Computed values

rhombohedral Al3B2As5 (space group R3m) | vdW-DF2 | calculated smallest direct gap 0.684 eV
Mg2SiO4 (space group P-3m1) | LDA | calculated band gap 4.7 eV [observed: Mg2SiO4 (forsterite, Pnma): optical gap = 7.5 eV (single crystal, onset of absorption, possibly excitonic, band gap may be higher, optical transmission)]
tetragonal MnGaSn (space group I4mm), +0.5% equibiaxial strain in (001) | mBEEF | density of states within about 0.4 eV of the Fermi level 0.546 states/eV per atom | largest spin moment on one atom 3.845 μB
Y2Si (space group R-3m) | LDA | density of states within about 0.2 eV of the Fermi level 1.303 states/eV per atom | mean Fermi velocity 2.246 10⁵ m/s
Ge3S5Se (space group Cm) | rVV10 (remark: without LO-TO splitting) | highest zone-center phonon frequency 350 cm⁻¹
alpha-GeSe, -0.5% equibiaxial strain in (001) | HSE06 | calculated band gap 1.4 eV [observed: unstrained GeSe (Pnma): band gap = 1.08 eV (indirect)]
triclinic Ru3As7P5 (space group P1) | r2SCAN (remark: without LO-TO splitting) | highest zone-center phonon frequency 427 cm⁻¹
trigonal Zr2Ru (space group P-3m1) | r2SCAN | formation energy -0.3 eV per atom